[DFT (r2SCAN)] Co8HfNb3 (R3m, no. 160): E_form = -0.1 eV per atom
[r2SCAN+rVV10] Ca9N2Sb3 (P-3m1, no. 164): absorption cross section per particle volume (C_abs/V) for a small sphere immersed in water, 400 to 700 nm = 7.6 μm²/μm³, absorption cross section per particle volume (C_abs/V) for a small sphere immersed in water, 700 to 1350 nm = 6.3 μm²/μm³
[DFT (r2SCAN)] HfS8Sc3Tl3 (R-3m, no. 166): electron DOS effective mass = 1.4 m_0, conduction-band effective DOS at 300 K = 4.1e+19 per cm³, energy offset of the second conduction band from the first = 0.10 eV, hole effective mass mp* = 0.41 m_0, effective hole mass for density of states calculations = 0.56 m_0, effective density of states in the valence band at 300 K = 1.1e+19 per cm³
[r2SCAN shifted to the HSE06 gap] AuBF5 (P4/n, no. 85): zero-frequency electronic refractive index = 1.93, ion-clamped dielectric constant = 3.73, refractive index n (λ = 589 nm) = 2.38, optical anisotropy Δn in the long-wavelength limit = 1.018, birefringence Δn at 589 nm = 1.910, direct optical absorption onset E_onset at 1 μm⁻¹ = 2.66 eV
[r2SCAN+rVV10] BaSr2Al2Sb4 (C2/m): DOS at EF with SOC = 0.05 per eV per atom
[DFT (r2SCAN)] germanium oxide (C2, no. 5): mh* at 5° from [101] = 3.2 m_0, hole mass along the b-axis = 11 m_0, mh* at 9° from [10−1] = 23 m_0
[DFT (r2SCAN)] Al2MgO12P3 (Cc, no. 9): n(Al 3p) per atom summed over filled states = 0.7, centre of gravity of the occupied Al 3p states with respect to the Fermi energy = -4.63 eV, n(P 3p) per atom summed over filled states = 1.0, centre of gravity of the occupied P 3p states with respect to the Fermi energy = -5.07 eV, n(O 2p) per atom summed over filled states = 5.1, centre of gravity of the occupied O 2p states with respect to the Fermi energy = -2.74 eV
[DFT (r2SCAN)] B2Cr5Si (I4/mcm, no. 140): g(EF) = 0.34 per eV per atom
[DFT (r2SCAN)] ordered Ba0.5Sr0.5Sn3 (R-3m, no. 166): width of the hyperbolic region = 0.00 eV, avg. Im ε_inter for λ from 800 to 2500 nm = 49
[DFT (r2SCAN)] AgBaIn3 (I4mm, no. 107): incompressibility = 46 GPa
[r2SCAN+rVV10] Br5NpSn (P2_1/m, no. 11): in-plane me* = 25 m_0, electron DOS effective mass = 13 m_0, conduction-band effective DOS at 300 K = 1.2e+21 per cm³, E(next same-spin CB) − E(lowest CB) = 0.00 eV, energy separation to the opposite-spin conduction band minimum = 0.11 eV, hole effective mass mp* = 8.5 m_0
[GW (G0W0@r2SCAN)] Ca3CoO6Sc (R-3c, no. 167): theoretical Eg = 3.7 eV